DFT results

crystal & symmetry & functional & result \\
\hline
rhombohedral Rb$_{2}$KAg$_{3}$Bi$_{2}$ & R$\bar{3}$m & r2SCAN shifted to the HSE06 gap+SOC & long-wavelength refractive index 3.02; electronic dielectric constant 9.12; RI at 589 nm 4.45; static electronic birefringence 0.140; birefringence at 589 nm 0.696; direct optical absorption onset E$_{onset}$ at 1 μm⁻¹ 1.52 eV \\
trigonal RbLiCrO$_{4}$ & P31c & r2SCAN shifted to the HSE06 gap & long-wavelength refractive index 1.82; electronic dielectric constant 3.32; RI at 589 nm 1.88; static electronic birefringence 0.001; birefringence at 589 nm 0.006; Abbe's number 19 \\